Computed values

We ran r2SCAN on the (100) surface plane of CoIr (space group Pmma) (slab: large) and found that its adsorption energy of H2O by r2SCAN is -0.44 eV, its adsorption energy of NH3 by r2SCAN is -0.97 eV and its adsorption energy of H2O less that of NH3 by r2SCAN is 0.54 eV.

When the (001) surface plane of IrMoPt2 (space group C2/m) is calculated with r2SCAN, the adsorption energy of H2O by r2SCAN is -0.94 eV, the adsorption energy of NH3 by r2SCAN is -1.36 eV and the adsorption energy of H2O less that of NH3 by r2SCAN is 0.42 eV.

We ran r2SCAN on the (011) surface plane of AuCu6O8 (space group Immm) (slab: large) and found that its adsorption energy of H2O by r2SCAN is -1.35 eV and its adsorption energy of NH3 by r2SCAN is -1.54 eV.

When the (001) surface plane of Au3MgNiPt5 (space group Pmm2) (slab: large) is calculated with r2SCAN, the adsorption energy of H2O by r2SCAN is -0.30 eV.

We ran r2SCAN on the (0001) surface plane of AlClTe3Ti (space group P-3m1) and found that its adsorption energy of H2O by r2SCAN is -0.46 eV.

When the (010) surface plane of Cu23O12 (space group P222) is calculated with r2SCAN, the adsorption energy of H2O by r2SCAN is -0.50 eV, the adsorption energy of NH3 by r2SCAN is -1.01 eV and the adsorption energy of H2O less that of NH3 by r2SCAN is 0.51 eV.

We ran r2SCAN on the (001) surface plane of AuBGe7Ni16Pt15Si24 (space group P1) and found that its adsorption energy of H2O by r2SCAN is -0.59 eV, its adsorption energy of NH3 by r2SCAN is -1.35 eV and its adsorption energy of H2O less that of NH3 by r2SCAN is 0.75 eV.

When the (001) surface plane of Ge4N18Ti11 (space group C2/m) is calculated with r2SCAN, the adsorption energy of H2O by r2SCAN is -0.30 eV.

We ran r2SCAN on MgNiIr5CdB2 (space group P2/m) (remark: −0.98 eV and −0.62 eV on other faces) and found that its adsorption energy of H2O by r2SCAN is -1.07 eV.

When the (001) surface plane of Ni3Pt11 (space group P2/m) (slab: large) is calculated with r2SCAN, the adsorption energy of H2O by r2SCAN is -0.57 eV, the adsorption energy of NH3 by r2SCAN is -1.19 eV and the adsorption energy of H2O less that of NH3 by r2SCAN is 0.62 eV.

We ran r2SCAN on the (110) surface plane of Ge2Pt5Rh (space group P2/m) and found that its adsorption energy of H2O by r2SCAN is -0.56 eV, its adsorption energy of NH3 by r2SCAN is -1.10 eV and its adsorption energy of H2O less that of NH3 by r2SCAN is 0.54 eV.

We ran r2SCAN on the (001) surface plane of PtTa2W2 (space group P4/nmm) (slab: large) and found that its adsorption energy of H2O by r2SCAN is -0.53 eV, its adsorption energy of NH3 by r2SCAN is -1.02 eV and its adsorption energy of H2O less that of NH3 by r2SCAN is 0.49 eV.

When the (001) surface plane of cobalt monoboride (space group Pnma) (slab: large) is calculated with r2SCAN, the adsorption energy of H2O by r2SCAN is -0.80 eV, the adsorption energy of NH3 by r2SCAN is -1.33 eV and the adsorption energy of H2O less that of NH3 by r2SCAN is 0.52 eV.

We ran r2SCAN on the (011) surface plane of BGe30Ni26Pt6Sb (space group Pm) (slab: large) and found that its adsorption energy of H2O by r2SCAN is -0.55 eV, its adsorption energy of NH3 by r2SCAN is -1.31 eV and its adsorption energy of H2O less that of NH3 by r2SCAN is 0.76 eV.

We ran r2SCAN on the (110) surface plane of GeRh2Si (space group Pmc21) (slab: large) and found that its adsorption energy of H2O by r2SCAN is -0.57 eV, its adsorption energy of NH3 by r2SCAN is -1.03 eV and its adsorption energy of H2O less that of NH3 by r2SCAN is 0.46 eV.